Computed values

With rev-vdW-DF2, we obtain for Hf(HCl)(NH)Cl<sub>3</sub> on the Hf/N-terminated (100) surface of HfN (remark: some starts fell apart, so it may be short-lived) a shortest bond from adsorbate Hf to surface N of 2.13 Å, a shortest bond from adsorbate Hf to surface Hf of 3.08 Å, a shortest bond from adsorbate Cl to surface Hf of 2.61 Å, a shortest bond from adsorbate N to surface Hf of 2.12 Å, a longest Hf-Cl bond length within the adsorbate of 2.86 Å and a Cl-H bond length within the adsorbate of 1.30 Å.